DFT results

Within ωB97X-D3(BJ), the transition state of the gas-phase abstraction Al(CH3CH(CH3)O)(CH3)2 + CH3 → Al(CH3CH(CH3)O)(CH2)(CH3) + CH4 (on the S = 1/2 spin surface) is found to have an abs(ν_imag) of 1703 1/cm, a net charge of the first reactant fragment from Hirshfeld population analysis of 0.00 e and a total spin population on the atoms of the first reactant of 0.47.

the transition state of the gas-phase reaction Ru(EtCp)(dmpd) + Si(OH)(NH2)3 → Ru(OSi(NH2)3)(dmpd) + EtCpH (singlet path; second reactant: a molecular model of a silanol on nitride; surface modeled: silicon nitride; EtCpH: 1-ethylcyclopentadiene, dmpd: 2,4-dimethylpentadienyl) was studied in ωB97X-D3(BJ) (remark: another of the model's groups binds in the highest saddle, which may lie too low), where its abs(ν_imag) equals 1388 1/cm, its ruthenium–nitrogen interatomic distance for the additional bond joining the reactants equals 2.16 Å, its order of the additional ruthenium-nitrogen bond between the two reacting species from Mayer analysis equals 0.44 and its net charge of the first reactant fragment from Hirshfeld population analysis equals -0.04 e.

Within ωB97X-D3(BJ), the first-order saddle point along the gas-phase oxidative-addition pathway from Ru(CO)₄ + HCl to RuHCl(CO)₄ (on the S = 0 spin surface) is found to have an abs(ν_imag) of 294 1/cm and a net charge of the first reactant fragment from Hirshfeld population analysis of 0.08 e.

Within ωB97X-D3(BJ), the transition state of the gas-phase protolysis Pt(CH3)3Cp + HCOOH → Pt(HCOO)(CH3)2Cp + CH4 (singlet path) is found to have an abs(ν_imag) of 1348 1/cm and a net charge of the first reactant fragment from Hirshfeld population analysis of 0.13 e.